Computed values

Formula & Symmetry & Case & Theory & Remark & Result & measured \\
\hline
PbTiBa2O6 & P4/mmm & - & LDA & doubtful: it includes the strain energy of another functional's geometry & ΔHf -2.72 eV per atom & - \\
Al8As7P & Pmm2 & - & PBEsol & - & lowest optical-branch frequency at the BZ center (negative for an imaginary mode) 69.77 1/cm; mean clamped-ion dielectric constant 9.428; mean long-wavelength refractive index 3.071 & - \\
ZrHfN2 & P4/mmm & - & PBE & - & lowest optical-branch frequency at the BZ center (negative for an imaginary mode) 174.1 1/cm & - \\
GaBP2 & R3m & - & SCAN & - & computed energy band gap 0.73 eV & - \\
FeLiO2 & R3m & - & PBE & not the ground state & theoretical density 4.059 g/cc; average nearest-neighbor distance 2.071 Å; lattice constant a 2.951 Å; lattice parameter c 15.42 Å; average Fe-site bond length (6 nearest neighbors) 2.057 Å & FeLiO2 (cubic, Fm-3m): density 4.368 g/cm³ (single crystal) \\
filled skutterudite Ru4LaP12 & - & -0.5% strain applied along the [001] axis & r²SCAN+D3(BJ)-ATM & - & computed energy band gap 0.00 eV & unstrained Ru4LaP12 (filled skutterudite, Im-3): band gap 0 eV (a metal, no gap) \\
Cr2Nb2C3Si & P3m1 & -0.5% biaxial strain in the (0001) plane & LDA & - & lattice constant a 2.991 Å; lattice parameter c 21.86 Å; theoretical density 6.940 g/cc; average nearest-neighbor distance 2.126 Å; smallest first-neighbour distance of silicon 2.501 Å; maximum first-shell Si–neighbour separation r_max 3.196 Å & - \\
TaO2F & P42/mmc & -1.6% isotropic strain within the (100) plane & LDA & - & strain energy per atom 15.47 meV atom⁻¹; direction-averaged in-plane stress σip (positive for tension) -11.20 GPa & - \\